evGW0@r²SCAN predicts that ScSbNi2O6 (No. 146) ((11-20) biaxial strain, ε = -1.5%) (remark: not the ground state; doubtful: the step to a band edge, which was taken from another method's bands, may not hold here) has a calculated energy gap of 4.37 eV.
LDA predicts that LiBaN (No. 131) has a formation energy of -0.82 eV atom⁻¹.
HSE06 predicts that YRh2NiB (No. 123) (under uniaxial strain of -2% in the [100] direction) has a density of states within about 0.2 eV of the Fermi energy of 0.057 states/eV per atom, an E_strained − E_unstrained of 5.122 meV atom⁻¹ and a σ (uniaxial, tension positive) of -6.167 GPa.
HSE06 gives MgGeAs2 (I-42d) (at 1.5 GPa) a calculated energy gap of 1.65 eV.
DD-RSH-CAM predicts that MgSnGe2O6 (No. 146) has a calculated direct band gap of 5.380 eV.
HSE06 gives ordered SnS0.2Se0.6Te0.2 (No. 160) a calculated direct band gap of 0.330 eV and a hole conductivity effective mass (directional harmonic mean) of 0.204 m_0.
r2SCAN predicts that V2Mn3Al (No. 65) (remark: doubtful) has a minimum optical phonon frequency ω_min at the Γ point (imaginary modes negative) of 132.9 cm⁻¹.
r2SCAN gives Ti3MoRh2 (No. 123) a room-temperature resistivity of 29.0 μΩ cm.
PBEsol predicts that Hf2SnSe4Te2 (No. 156) has a calculated energy gap of 0.00 eV.
LDA gives KIBr2 (No. 166) a formation energy of -1.22 eV atom⁻¹.
AM05+SOC predicts that TaCrIr10 (No. 12) has a density of states within about 0.4 eV of the Fermi energy of 0.816 states/eV per atom, a largest atomic spin magnetic moment of 1.253 μB and a magnitude of the largest atomic orbital magnetic moment of 0.074 μB.
LDA gives In2GeSTe2 (No. 156) a density of states within about 0.2 eV of the Fermi energy of 0.446 states/eV per atom.
HSEsol gives Li2LaGaO4 (I-42m) a Debye temperature ΘD from the average sound velocity of 480.8 K.
HSEsol+SOC predicts that TaVB4 (No. 191) has a calculated energy gap of 0.00 eV.
AFQMC predicts that Rb2SrSnS4 (No. 121) has a cohesive energy of 3.744 eV atom⁻¹.
r2SCAN predicts that MgPt2In (No. 225) has an average volume per atom of 16.7 Å³/atom.
r2SCAN predicts that CdInAsS (No. 160) (remark: without LO-TO splitting) has a highest phonon wavenumber at q = 0 (without LO–TO splitting) of 273 cm⁻¹.
LDA predicts that Co2Al2Si (No. 164) has a minimum optical phonon frequency ω_min at the Γ point (imaginary modes negative) of 236.1 cm⁻¹.
PBEsol gives BeCd2ZnTe4 (No. 160) an average volume per atom of 29.5 Å³/atom.
r2SCAN gives ordered GaP0.25As0.25Sb0.5 (No. 25) (ε = +1.5% along [010], all other strain components zero) a minimum optical phonon frequency ω_min at the Γ point (imaginary modes negative) of 59.66 cm⁻¹.
LDA gives Pb2SnSe2Te (No. 156) a minimum optical phonon frequency ω_min at the Γ point (imaginary modes negative) of 43.89 cm⁻¹.
WC gives AlB2-type TaB2 (P6/mmm) a density of states within about 0.2 eV of the Fermi energy of 0.342 states/eV per atom and a ⟨vF⟩ of 8.730 10⁵ m/s.
mBEEF gives Ba2Mg3Ga (R-3m) a formation energy of -0.15 eV atom⁻¹.
PBEsol+DMFT predicts that RuWO5 (No. 38) has a maximum long-time d-shell magnetic moment in the paramagnetic phase of 0.181 μB, a maximum short-time (τ = 0) d-shell moment of 1.544 μB and a quasiparticle mass enhancement 1/Z of 1.190.
HSE06 gives YCo2BSi (No. 107) a calculated energy gap of 0.00 eV.
r2SCAN predicts that SrGaSn3 (No. 107) has an average volume per atom of 28.6 Å³/atom.
r2SCAN gives Ti2Ag (No. 139) (under uniaxial strain of -1.5% in the [001] direction) an average transverse strain of 0.652 %.
LDA predicts that Sr3GeO5 (No. 215) (at p = 5 GPa) has a calculated direct band gap of 2.402 eV.
r²SCAN+D3(BJ) gives Ag2BiGaTe4 (No. 82) an electron band mass of 0.35 m_0.
PBEsol gives Mg3Ir2Ag (P4/mmm) a minimum optical phonon frequency ω_min at the Γ point (imaginary modes negative) of 86.68 cm⁻¹, a phonon contribution to the basal-plane electrical resistivity at 300 K of 6.705 μΩ cm, a phonon-limited resistivity along the c axis at 300 K of 6.762 μΩ cm, an electron-phonon coupling parameter of 0.182 and an electron mean free path at 300 K of 20.91 nm.
LDA predicts that ordered Rb0.8K0.2H (No. 166) has a minimum optical phonon frequency ω_min at the Γ point (imaginary modes negative) of 32.04 cm⁻¹.
evGW0@PBEsol predicts that Rb4Li2BiSb (Amm2) (+3% uniaxial strain along [001]) has a calculated direct band gap of 1.365 eV.